Calculated properties

NaZnSn [P4/nmm] | PBE | V/N 24.5 A^3/atom
CoNiCuAl3 [P2/m] | PBE | net spin moment 0.00 Bohr magnetons per atom
Na6MgCH4I8 [F-43m] | G0W0 with spin-orbit coupling | theoretical energy gap 5.68 eV
LiCu2Zn3 [P-3m1] | PBEsol, Reuss's bound at 300 K | BR (300 K, PBEsol) 95 GPa